First-principles data

When zircon-type LuVO4 (I41/amd) is calculated with PBE+U (remark: the highest polar mode's), the TO phonon at Γ is 793 cm⁻¹.

Experiment gives ZrO2 (Fm-3m) a zone-centre TO phonon of 354 cm⁻¹ (fluorite). When cubic ZrO2 (Fm-3m) is calculated with r2SCAN+D3, the TO phonon at Γ is 251 cm⁻¹.